{"formula": "Sc3Pd12Al", "sg": "P4/mmm", "xc": "SOGGA", "density of states within about 0.4 eV of the Fermi level [states/eV per atom]": 0.717}
{"formula": "Sc2Ga2Al", "sg": "P4/mbm", "case": "neutral Ga vacancy, 30-atom cell", "xc": "DFT (LDA)", "density of states within about 0.4 eV of the Fermi level [states/eV per atom]": 0.510}
{"formula": "Ba4Pd3", "sg": "I-43d", "xc": "DFT-r2SCAN", "density of states within about 0.4 eV of the Fermi level [states/eV per atom]": 0.567}
{"formula": "Pt2AuCu", "sg": "P63/mmc", "case": "Zn substituting for Cu, 12.5% Zn", "xc": "r2SCAN+SOC", "density of states within about 0.4 eV of the Fermi level [states/eV per atom]": 0.530}
{"formula": "Sr2Pd5P2", "sg": "P4/mmm", "xc": "r2SCAN+SOC", "density of states within about 0.4 eV of the Fermi level [states/eV per atom]": 0.356}
{"formula": "NiCo2Ge2", "sg": "Pmma", "xc": "DFT (LDA)", "density of states within about 0.4 eV of the Fermi level [states/eV per atom]": 0.732}
{"formula": "La6PtZn5", "sg": "Cmmm", "xc": "DFT-r2SCAN", "density of states within about 0.4 eV of the Fermi level [states/eV per atom]": 0.786}
{"formula": "Sn2AsTe", "sg": "R-3m", "xc": "rMS-RPBEl", "density of states within about 0.4 eV of the Fermi level [states/eV per atom]": 0.461}
{"formula": "alpha-Ta2C", "sg": "P-3m1", "case": "Cl substituting for C, 16.7% Cl", "xc": "OFR2", "density of states within about 0.4 eV of the Fermi level [states/eV per atom]": 0.403}
{"formula": "Hf3Rh4In", "sg": "R-3m", "case": "neutral Rh vacancy (8-fold site), 32-atom cell", "xc": "r2SCAN+SOC", "density of states within about 0.4 eV of the Fermi level [states/eV per atom]": 0.590}
{"formula": "Ir2Pt2Ni3", "sg": "C2/m", "xc": "DFT-r2SCAN", "density of states within about 0.4 eV of the Fermi level [states/eV per atom]": 1.033, "spin polarisation near the Fermi level [%]": -24.74, "largest spin moment on one atom [μB]": 1.048}
{"formula": "TiTa5Pt2", "sg": "P-4m2", "xc": "SCAN+rVV10", "density of states within about 0.4 eV of the Fermi level [states/eV per atom]": 0.762}
{"formula": "Ir3RhIn4", "sg": "I4/mmm", "case": "neutral In-on-Ir antisite (In_Ir) (14-fold site), 32-atom simulation cell", "xc": "DFT-PBEsol", "density of states within about 0.4 eV of the Fermi level [states/eV per atom]": 0.526}
{"formula": "MAX-phase Ti2GaC", "case": "In-on-Ti substitution (In_Ti), 1 out of 16", "xc": "DFT-r2SCAN", "density of states within about 0.4 eV of the Fermi level [states/eV per atom]": 0.347}
{"formula": "ScPt12Sn3", "sg": "P4/mmm", "case": "neutral missing Pt atom (v_Pt) (site 5 of 5), 32-atom simulation cell", "xc": "DFT-r2SCAN", "density of states within about 0.4 eV of the Fermi level [states/eV per atom]": 0.419}
{"formula": "TaNb14Sn", "sg": "P4/mmm", "xc": "DFT-r2SCAN", "density of states within about 0.4 eV of the Fermi level [states/eV per atom]": 1.092}
{"formula": "ScHf6N8", "sg": "Fm-3m", "case": "neutral missing N atom (v_N) (5-fold site), 60-atom simulation cell", "xc": "OFR2", "density of states within about 0.4 eV of the Fermi level [states/eV per atom]": 0.180}
{"formula": "Ta2TiSiC4", "sg": "P3m1", "case": "W-on-Ta substitution (W_Ta) (site 1 of 2), 1 out of 8", "xc": "AM05", "density of states within about 0.4 eV of the Fermi level [states/eV per atom]": 0.427}
{"formula": "Zr8C4O", "sg": "P-4m2", "case": "neutral O interstitial (O_i), 26-atom simulation cell", "xc": "DFT-PBEsol", "density of states within about 0.4 eV of the Fermi level [states/eV per atom]": 0.500}
{"formula": "Ru5Si3", "sg": "Pbam", "xc": "AM05", "density of states within about 0.4 eV of the Fermi level [states/eV per atom]": 0.802}
{"formula": "L12 TaCo3", "sg": "Pm-3m", "case": "Mo-on-Ta substitution (Mo_Ta), 1 out of 8", "xc": "HISS", "density of states within about 0.4 eV of the Fermi level [states/eV per atom]": 0.375}
{"formula": "HfTi2V2N5", "sg": "I4/mmm", "case": "Zr-on-Hf substitution (Zr_Hf), 1 out of 5", "xc": "DFT-r2SCAN", "remark": "doubtful: the cells may differ in a second way, such as a distortion that only some of them made, so their differences needn't come from the stated change", "density of states within about 0.4 eV of the Fermi level [states/eV per atom]": 0.437}
{"formula": "LaCoC", "sg": "P42/mmc", "case": "neutral interstitial H (H_i), 24-atom simulation cell", "xc": "DFT-PBEsol", "density of states within about 0.4 eV of the Fermi level [states/eV per atom]": 0.662}
{"formula": "Zr4GaGe7", "sg": "C2", "case": "Zn-on-Ga substitution (Zn_Ga), 1 out of 4", "xc": "r2SCAN+rVV10", "density of states within about 0.4 eV of the Fermi level [states/eV per atom]": 0.230}